Simulation summary

According to HSE06, Pd₂Ca₂Ge (space group C2/c) (remark: doubtful: it includes the strain energy of another functional's geometry) has a formation energy of -0.86 eV atom⁻¹.
According to r2SCAN, RbCdGeAs2 (space group P-1) has a formation energy of -0.41 eV atom⁻¹.
According to r2SCAN-L, ScTaRuFe (space group F-43m) (remark: doubtful: it includes the strain energy of another functional's geometry) has a formation energy of -0.37 eV atom⁻¹.
According to MACE-MPA-0 (machine-learned potential), GaIn₂Cu₃Se₆ (space group C2) has a formation energy of -0.46 eV atom⁻¹.
At the PET-OMat-S (machine-learned potential) level, WNb₄Ge₃ (space group I4/mcm) shows a formation energy of -0.40 eV atom⁻¹.
At the r2SCAN level, In₄SbTe₃ (space group I4/mmm) shows a formation energy of -0.33 eV atom⁻¹.
At the PBEsol level, Pt₃NiCo₂Cr₂ (space group Fmmm) (remark: doubtful) shows a formation energy of -0.11 eV atom⁻¹.
At the PBEsol level, IrRuSr₈O₁₂ (space group R-3) shows a formation energy of -2.40 eV atom⁻¹.
According to BLYP, Al₅Rh₂ (space group P6₃/mmc) (remark: doubtful: it includes the strain energy of another functional's geometry) has a formation energy of -0.77 eV atom⁻¹.
At the PBEsol level, ordered NiGe₀.₂₅Si₀.₇₅ (space group Cmc2₁) shows a formation energy of -0.52 eV atom⁻¹.
At the vdW-DF level, Ni₃GeSi (space group P-6m2) (remark: doubtful: it includes the strain energy of another functional's geometry) shows a formation energy of -0.18 eV atom⁻¹.
At the HSE06 level, Zn₂Rh₂MgLi (space group P1) (remark: doubtful: it includes the strain energy of another functional's geometry) shows a formation energy of -0.44 eV atom⁻¹.
At the r2SCAN+SOC level, PtSTe (space group Cm) (remark: doubtful: it includes the strain energy of another functional's geometry) shows a formation energy of -0.37 eV atom⁻¹.
According to LDA, Pb₂BeMgP₄ (space group I-4) (remark: doubtful: it includes the strain energy of another functional's geometry) has a formation energy of -0.05 eV atom⁻¹.
At the HSE06 level, ZnTl₂SiTe₄ (space group I-42m) shows a formation energy of -0.36 eV atom⁻¹.
At the HSE06 level, Hg₂SiS₄ (space group I-42m) shows a formation energy of -0.44 eV atom⁻¹.